Calculated properties

rhombohedral Sc2AsTe [R-3m]; r2SCAN; volume per atom: 22.9 Å³/atom
CdZn4Se3Te2 [R3m]; HISS; m_e*: 0.14 m0
tetragonal BeAg2GeS4 [I-4]; PBEsol; m_e*: 0.20 m0
CsInH4 [F-43m]; PBEsol; bulk modulus B: 8 GPa